Formula, Case, Method, Remark, (+5/+4) charge transition level above the a-InGaZnO4 VBM [eV], (+4/+3) charge transition level above the a-InGaZnO4 VBM [eV]
defect complex of N_O and F near the interface of amorphous SiO2 on amorphous InGaZnO4, "in the amorphous InGaZnO4, 3.0 Å away from interface 1", HISS, one site in one model; one charge is only metastable; the glass itself may hold the carrier; includes a wider rearrangement of the stack; an unsure charge correction; its depth differs with its charge; the same calculation in HSE06 missed its lab check, -0.71, 3.99